Simulation summary

r²SCAN (VASP) run on Si in Fd3̄m, no. 227, substitutional Sn on the Si site at the (111) extrinsic stacking fault, defect charge of 0 finished: tin Bader net charge at the nearest site to the fault plane = 0.1 e, minimum Sn–Si separation for the site nearest the fault plane = 2.526 Å, Sn off-site displacement (site nearest the fault plane) = 0.00 Å, net atomic charge of Sn from Bader analysis, far from the fault = 0.1 e, d_min(Sn–Si) far from the fault = 2.530 Å, Sn off-site displacement (far from the fault plane) = 0.00 Å
r²SCAN run on rutile SnO2 in P42/mnm, In on Sn's site, charge -1, atom: Sn with 6 O at 2.03 to 2.08 Å, 3.2 Å from the defect finished: ground-state Bader charge of Sn = 2.58 e, Sn Bader charge variation ΔQ with respect to the perfect lattice = 0.00 e
r²SCAN run on bixbyite In₂O₃ in Ia3̄, no. 206, nitrogen–tin complex (NO–SnIn), charge 0, on the In site with 6 O at 2.18 Å, atom: Sn with 1 N at 2.07 Å and 5 O at 2.12 to 2.13 Å, part of the defect finished: ground-state Bader charge of Sn = 2.40 e
r²SCAN run on alpha-quartz SiO₂, arsenic–tin complex (AsSi–SnSi), charge +1, atom: Sn with 4 O at 1.89 to 2.00 Å, part of the defect finished: ground-state Bader charge of Sn = 2.53 e
r²SCAN run on single interstitial Sn atom in a-Ti₄₂C₁₇N₄₁, relaxed from the largest voids, site-averaged (remark: a learned potential made the glass) finished: Bader effective charge of Sn at the easiest hop's saddle, positive for electron loss = 0.76 e, VB(Sn) at the TS of the lowest-Ea hop = 20.8 Å3, magnetic moment of Sn at the saddle point of the lowest-barrier hop = 0.0 Bohr magnetons, nearest-neighbour distance of Sn at the saddle point of the lowest-barrier hop = 2.14 Å
r²SCAN run on Ga1 In1 O4 Zn1 in P2/m, no. 10, tin–zinc complex (SnGa–ZnGa), Ga and Zn ordered in rows, charge 0, atom: Sn with 5 O at 1.96 to 2.07 Å, part of the defect finished: ground-state Bader charge of Sn = 2.45 e
r²SCAN run on N1 Ta2 in P3̄1m, no. 162, interstitial tin atom (Snᵢ) finished: partial charge on tin from Bader analysis = -0.84 e, local magnetic moment on Sn = 0.0 Bohr magnetons, defect relaxation volume = 26.8 Å3, nearest Sn–Ta separation = 2.49 Å
r²SCAN (VASP) run on GaAs in F-43m, Sn on Ga's site at the extrinsic stacking fault on (111), charge +1 finished: tin Bader net charge at the nearest site to the fault plane = 0.8 e, minimum Sn–As separation for the site nearest the fault plane = 2.598 Å, Sn off-site displacement (site nearest the fault plane) = 0.00 Å, net atomic charge of Sn from Bader analysis, far from the fault = 0.8 e, d_min(Sn–As) far from the fault = 2.599 Å, Sn off-site displacement (far from the fault plane) = 0.00 Å